{"compound": "CuAgZn4", "space_group": "F-43m", "method": "r²SCAN", "density [g/cc]": 8.42, "density of states at the Fermi level [per eV per atom]": 0.196}
{"compound": "Pd2Lu", "space_group": "I4/mmm", "method": "r²SCAN", "density [g/cc]": 11.88, "formation energy with respect to competing phases [meV atom⁻¹]": 134, "energy of cohesion [eV/atom]": 5.00, "density of states at the Fermi level [per eV per atom]": 0.53}
{"compound": "LiSbTe2", "space_group": "R-3m", "method": "r²SCAN", "density [g/cc]": 5.56, "formation energy with respect to competing phases [meV atom⁻¹]": 26, "energy of cohesion [eV/atom]": 2.67}
{"compound": "La2CoFeO6", "space_group": "C2/m", "method": "r2SCAN+U", "density [g/cc]": 6.84}
{"compound": "RhLiSeS", "space_group": "P3m1", "method": "r²SCAN", "density [g/cc]": 5.42, "formation energy with respect to competing phases [meV atom⁻¹]": 11, "energy of cohesion [eV/atom]": 4.03}
{"compound": "β-GaO(OH)", "space_group": "Pmn21", "method": "r2SCAN+D4", "density [g/cc]": 5.49, "formation energy with respect to competing phases [meV atom⁻¹]": 14, "expt.": "GaO(OH) (phase not stated): density 5.23 g/cm³ (orthorhombic)"}
{"compound": "BiAgSCl2", "space_group": "Cmcm", "method": "optB86b-vdW", "density [g/cc]": 5.83, "formation energy with respect to competing phases [meV atom⁻¹]": -28}
{"compound": "CrMoLaB6", "space_group": "Imm2", "method": "r²SCAN", "density [g/cc]": 6.34, "formation energy with respect to competing phases [meV atom⁻¹]": 53, "energy of cohesion [eV/atom]": 6.08, "density of states at the Fermi level [per eV per atom]": 0.32}
{"compound": "Cs2NiVI6", "space_group": "Fm-3m", "method": "r2SCAN+U", "density [g/cc]": 4.99, "formation energy with respect to competing phases [meV atom⁻¹]": 96}
{"compound": "CuLaAsH", "space_group": "P3m1", "method": "r²SCAN", "density [g/cc]": 6.96, "energy of cohesion [eV/atom]": 4.26}
{"compound": "TiSnF6", "space_group": "R-3", "method": "r2SCAN+rVV10", "density [g/cc]": 4.71, "energy of cohesion [eV/atom]": 4.91}
{"compound": "Li3VSe4", "space_group": "P-43m", "method": "r²SCAN", "density [g/cc]": 2.76, "formation energy with respect to competing phases [meV atom⁻¹]": 14, "energy of cohesion [eV/atom]": 3.55}
{"compound": "Nb3Cu2Li7S12", "space_group": "P-42m", "method": "r²SCAN", "density [g/cc]": 2.23, "energy of cohesion [eV/atom]": 4.24}
{"compound": "Tc2MoGe", "space_group": "Fm-3m", "method": "r²SCAN", "density [g/cc]": 10.50, "formation energy with respect to competing phases [meV atom⁻¹]": 21, "energy of cohesion [eV/atom]": 5.60, "density of states at the Fermi level [per eV per atom]": 0.48}
{"compound": "ScAuO2", "space_group": "R-3m", "method": "r²SCAN", "density [g/cc]": 8.24, "formation energy with respect to competing phases [meV atom⁻¹]": 18, "energy of cohesion [eV/atom]": 5.71}
{"compound": "Al2IrMg", "space_group": "P4_2/mnm", "method": "r²SCAN", "density [g/cc]": 6.27, "formation energy with respect to competing phases [meV atom⁻¹]": 47, "energy of cohesion [eV/atom]": 4.64, "density of states at the Fermi level [per eV per atom]": 0.23}
{"compound": "BiSnAuBa", "space_group": "Cmcm", "method": "r²SCAN", "density [g/cc]": 8.81, "formation energy with respect to competing phases [meV atom⁻¹]": 28, "energy of cohesion [eV/atom]": 3.42, "density of states at the Fermi level [per eV per atom]": 0.41}
{"compound": "AlBaSi", "space_group": "P2_13", "method": "r²SCAN", "density [g/cc]": 3.79, "formation energy with respect to competing phases [meV atom⁻¹]": 98, "energy of cohesion [eV/atom]": 3.80, "density of states at the Fermi level [per eV per atom]": 0.18}
{"compound": "HgNi3RbS2", "space_group": "R-3m", "method": "GGA-PBEsol", "density [g/cc]": 5.77, "density of states at the Fermi level [per eV per atom]": 0.44}
{"compound": "AgSbSe2", "space_group": "Cmc21", "method": "r2SCAN+rVV10", "density [g/cc]": 6.18, "formation energy with respect to competing phases [meV atom⁻¹]": 45, "energy of cohesion [eV/atom]": 3.03, "expt.": "AgSbSe2 (halite, Fm-3m): density 6.6 g/cm³"}
{"compound": "Cu12K4Se11", "space_group": "I-42m", "method": "r2SCAN+rVV10", "density [g/cc]": 4.83, "formation energy with respect to competing phases [meV atom⁻¹]": 76, "energy of cohesion [eV/atom]": 3.52, "density of states at the Fermi level [per eV per atom]": 0.43}
{"compound": "zirconium orthogermanate (ZrGeO4)", "space_group": "I4_1/a", "method": "r²SCAN", "density [g/cc]": 6.02, "formation energy with respect to competing phases [meV atom⁻¹]": -15, "energy of cohesion [eV/atom]": 6.29}
{"compound": "AgKTe", "space_group": "P4/nmm", "method": "r2SCAN+rVV10", "density [g/cc]": 5.11, "formation energy with respect to competing phases [meV atom⁻¹]": 15, "energy of cohesion [eV/atom]": 2.93}
{"compound": "LaAgNb4O12", "space_group": "P2", "method": "r²SCAN", "density [g/cc]": 5.55, "energy of cohesion [eV/atom]": 6.55}